PF adsorbed on the Mo/N-terminated (001) surface of β-Mo₂N
functional: rev-vdW-DF2
remark: some starts fell apart, so it may be short-lived
shortest bond from adsorbate P to surface Mo: 2.48 Å
F-P bond length within the adsorbate: 1.64 Å

adsorbed PH₂ on Mo(110)
functional: rev-vdW-DF2
shortest bond from adsorbate P to surface Mo: 2.45 Å
shortest bond from adsorbate H to surface Mo: 1.93 Å
P-H bond length within the adsorbate: 1.58 Å

PH₂ adspecies on the Si termination of Mo₃Si(110)
functional: rev-vdW-DF2
shortest bond from adsorbate P to surface Mo: 2.51 Å
shortest bond from adsorbate P to surface Si: 2.71 Å
P-H bond length within the adsorbate: 1.44 Å